DFT results

Formula & Space group & Theory & Result \\
\hline
V5MoGe2 & P-4m2, No. 115 & DFT-r2SCAN & computed band gap 0.0 eV \\
La2YGa3Al2O12 & I41/acd & DFT-r2SCAN & bulk modulus 169 GPa \\
ordered Ga0.75Al0.25 & P42/mnm, No. 136 & r2SCAN, for the best-conducting or the mean polarisation & energy of the lowest plasmon for the best-conducting or the mean polarisation 13.54 eV \\
MgSn3Sb4 & Pm-3m, No. 221 & phonons alone in r2SCAN, at 300 K & mean free path of electrons at 300 K in r2SCAN 3.5 nm \\